an As vacancy near the interface of Al2O3 on In-terminated InAs(001), 2.0 Å into the InAs from interface 1, the upper cation-terminated (001) face of InAs against Al2O3, at a site bonded to 4 In
functional: hybrid DFT (HSE06)
remark: one site in one model; one charge is only metastable; includes a wider rearrangement of the stack; the defect moves or rebonds away from this site; not converged with the cell's size; this method missed its lab check
defect level (-1/-3) above E_V of a-Al2O3: 3.84 eV
E_CBM(a-Al2O3) − ε(-1/-3): 1.59 eV

interstitial O near the interface of amorphous Al2O3 on amorphous SiO2, 5.5 Å into the amorphous SiO2 from interface 1, bonded to 2 Si at charge +1, bonded to 2 Si at charge -2
functional: HISS
remark: one site in one model; the defect moves or rebonds away from this site; not converged with the cell's size; the same calculation in HSE06 missed its lab check
defect level (+1/0) above E_V of a-Al2O3: 1.17 eV